Simulation summary

formula, space group, system, theory, result
NiSTe, P3m1, "free-standing 2D crystal, 4 layers", rVV10, density of states within about 0.2 eV of the Fermi level 0.503 states/eV per atom
tantalum aluminum carbide (Ta₃Al₂C), P4₁32, "Ge(C) center, 1 in 4", PBEsol, substitution energy 3.2 eV
Rh-Pt-Bi compound RhPt₂Bi₄, C2/m, "Rh(Bi)⁰ center (5-fold site), 28-atom cell, from the pure elements", PET-OMAD-S (machine-learned potential), formation energy 2.4 eV
Y-Au-Ga compound Y₃Au₂Ga, P4/mmm, "(110) slab, 5.0 Å film", r2SCAN, surface energy 1.1 J/m2